Computed values

When cadmium(II) sulfide (R3m, no. 160) is calculated with r2SCAN+rVV10 and r2SCAN, the elastic constant (C11) is 85.6 GPa, the elastic constant (C12) is 55.3 GPa, the elastic constant (C13) is 47.9 GPa, the elastic constant (C33) is 94.6 GPa, the elastic constant (C44) is 13.7 GPa and the elastic constant (C14) is 1.5 GPa.
We ran r2SCAN meta-GGA on LaScGe<sub>2</sub>O<sub>7</sub> (C2, no. 5) and found that its elastic constant (C46) is 21.4 GPa.
We ran r2SCAN meta-GGA on HgGa<sub>4</sub>As<sub>4</sub>S (R3m, no. 160) and found that its elastic constant (C11) is 127 GPa, its elastic constant (C12) is 39.7 GPa, its elastic constant (C13) is 35.9 GPa, its elastic constant (C33) is 149 GPa, its elastic constant (C44) is 35.1 GPa and its elastic constant (C14) is -11.7 GPa.
When MgCdTe2 (Pmc21) is calculated with r2SCAN+rVV10 and r2SCAN, the elastic constant (C44) is 10.8 GPa, the elastic constant (C55) is 10.9 GPa and the elastic constant (C66) is 12.3 GPa.
When CsMnP<sub>4</sub>O<sub>12</sub> (P2<sub>1</sub>, no. 4) is calculated with r2SCAN+U and HSE06, the elastic constant (C46) is -8.1 GPa.
We ran r2SCAN+rVV10 and r2SCAN on YAsS<sub>3</sub> (Ama2, no. 40) and found that its elastic constant (C11) is 76.3 GPa, its elastic constant (C12) is 18.6 GPa, its elastic constant (C13) is 13.7 GPa, its elastic constant (C22) is 41.3 GPa, its elastic constant (C23) is 25.3 GPa and its elastic constant (C33) is 20.8 GPa.
When ordered Sr<sub>0.5</sub>Ca<sub>0.5</sub>O<sub>2</sub> (C2, no. 5) is calculated with r2SCAN meta-GGA, the elastic constant (C46) is 1.4 GPa.
When NiScTeO<sub>6</sub> (P4<sub>2</sub>nm, no. 102) is calculated with r2SCAN+U and HSE06, the elastic constant (C11) is 211 GPa, the elastic constant (C12) is 141 GPa, the elastic constant (C13) is 127 GPa, the elastic constant (C33) is 342 GPa, the elastic constant (C44) is 60.6 GPa and the elastic constant (C66) is 145 GPa.
When ordered Mg<sub>0.5</sub>Hg<sub>0.5</sub>SnP<sub>2</sub> (I-4, no. 82) is calculated with r2SCAN+rVV10 and r2SCAN, the elastic constant (C16) is -1.0 GPa.
We ran r2SCAN+rVV10 and r2SCAN on MoTeSe (R3m, no. 160) and found that its elastic constant (C11) is 155 GPa, its elastic constant (C12) is 38.1 GPa, its elastic constant (C13) is 14.7 GPa, its elastic constant (C33) is 43.1 GPa, its elastic constant (C44) is 16.5 GPa and its elastic constant (C14) is 4.0 GPa.
When MgMn<sub>2</sub>Ge<sub>4</sub>O<sub>12</sub> (C2, no. 5) is calculated with r2SCAN+U and HSE06, the elastic constant (C44) is 52.5 GPa, the elastic constant (C55) is 56.8 GPa, the elastic constant (C66) is 59.2 GPa, the elastic constant (C15) is 15.2 GPa, the elastic constant (C25) is 2.3 GPa and the elastic constant (C35) is -4.2 GPa.
We ran r2SCAN meta-GGA on CaAl<sub>2</sub>SiO<sub>6</sub> (C2, no. 5) and found that its elastic constant (C44) is 106 GPa, its elastic constant (C55) is 74.6 GPa, its elastic constant (C66) is 91.4 GPa, its elastic constant (C15) is 25.6 GPa, its elastic constant (C25) is 21.1 GPa and its elastic constant (C35) is 6.8 GPa.
When SrGeOS2 (P212121) is calculated with r2SCAN meta-GGA, the elastic constant (C44) is 22.4 GPa, the elastic constant (C55) is 26.3 GPa and the elastic constant (C66) is 20.7 GPa.
We ran r2SCAN meta-GGA on orthorhombic ScTaIr2Sb2 (#31) and found that its elastic constant (C44) is 80.9 GPa, its elastic constant (C55) is 79.0 GPa and its elastic constant (C66) is 66.3 GPa.
We ran r2SCAN+rVV10 and r2SCAN on ordered CdTe<sub>0.5</sub>S<sub>0.5</sub> (I-42d, no. 122) and found that its elastic constant (C11) is 63.0 GPa, its elastic constant (C12) is 46.0 GPa, its elastic constant (C13) is 46.6 GPa, its elastic constant (C33) is 63.0 GPa, its elastic constant (C44) is 22.5 GPa and its elastic constant (C66) is 20.7 GPa.
We ran r2SCAN meta-GGA on tetragonal Ca4AsNSe (#107) and found that its elastic constant (C11) is 124 GPa, its elastic constant (C12) is 15.3 GPa, its elastic constant (C13) is 32.7 GPa, its elastic constant (C33) is 116 GPa, its elastic constant (C44) is 36.0 GPa and its elastic constant (C66) is 37.5 GPa.